Calculated properties

Q: What does r2SCAN meta-GGA give for CsInSiO4 (Imm2)?
A: The field gradient Vzz (In) is -7.17 ×10²¹ V/m², the field gradient's asymmetry (In) is 0.26, the quadrupole coupling size (In) is 134 MHz, the highest NQR line (In) is 22.2 MHz, the field gradient Vzz (Si) is 2.28 ×10²¹ V/m² and the field gradient's asymmetry (Si) is 0.25.

Q: What does r2SCAN meta-GGA give for Pd3Pt2Ag (P4/mmm)?
A: The magnetic moment is 0.19 μB/atom.

Q: What does r2SCAN meta-GGA give for NiY2Ge6 (Amm2, #38)?
A: The bulk modulus is 90 GPa.

Task: estimate the r²SCAN+rVV10 result for SnRaK2Po4 (I-42m, #121).
Answer: field gradient Vzz (Sn) 0.47 ×10²¹ V/m², field gradient's asymmetry (Sn) 0.00, field gradient Vzz (Po) 125 ×10²¹ V/m² and field gradient's asymmetry (Po) 0.13

Q: What does r²SCAN+rVV10 give for AgTl2LiS4 (I-4, #82)?
A: The distance to the next valence band is 0.00 eV.

Q: What does r2SCAN meta-GGA give for Zn2Mg3 (P4_2/mnm, #136)?
A: The reflectance (450 nm) is 84 %, the reflectance (550 nm) is 84 %, the reflectance (633 nm) is 83 % and the reflectance (650 nm) is 83 %.

Task: estimate the r2SCAN meta-GGA result for PdCo2Nb (P4/mmm, #123).
Answer: unscreened plasma energy of free electrons 3.53 eV, least unscreened plasma energy over polarisations 3.35 eV, lowest plasmon 9.34 eV, sunlight absorbed by an opaque piece 36 %, daylight through a 10 nm film 7 % and width of hyperbolic range 0.00 eV

Q: What does r2SCAN meta-GGA give for chalcopyrite silver aluminum disulfide?
A: The shear modulus is 20.6 GPa, the Young's modulus is 56.2 GPa, the Poisson ratio is 0.37, the density is 3.89 g/cm³, the hydrostatic bulk modulus is 70.1 GPa and the universal anisotropy index is 0.64.
Experiment gives it a density of 3.94 g/cm³ (chalcopyrite).